Simulation summary

| compound | system | functional | remark | IIR per cell (E ⊥ surface) [km/mol] |
|---|---|---|---|---|
| (2×1) reconstruction of clean Si(001) | band of the antisymmetric Si-H stretch of SiH2 bonded to C and Ge (one mode per cell) at the reacting site after the step SiH3CH3(g) → SiH2CH3* + H* (at neighbouring atoms of two dimers in one row (bare Ge and bare Ge)), simulation cell of 2.4 nm² | r2SCAN+rVV10 | not checked against measurements; this method's intensities are noisy on Si and Ge, and weak ones by twofold or more; the product may have lower forms | 5.6 |
| α-cristobalite SiO2(101) slab bearing 4.9 single silanols (≡Si-OH) per square nanometer of surface | band of the umbrella of CH3 bonded to N (4 modes per cell) at the reacting site after the step O-H* + HfCp(NMe2)3 → O-Hf(C5H5)(NMe2)2* + HNMe2, simulation cell of 1.6 nm² | r2SCAN+rVV10 | not checked against measurements; the product may have lower forms | 0.3 |
| (0001) face of beta-Si3N4 carrying 6.0 NH2 sites and 6.0 NH sites per nm² | band of the twist of NH2 bonded to two Si (mixed with the Mo-N stretch of N bonded to Mo and Si; one mode per cell) at the reacting site before the step N-MoF5* + N2H4 → N-MoF4(NHNH2)* + HF (earlier: MoF6 binds at N-H and loses F as HF; one surface proton had also moved), simulation cell of 1.5 nm² | GGA-PBEsol | not checked against measurements | 15 |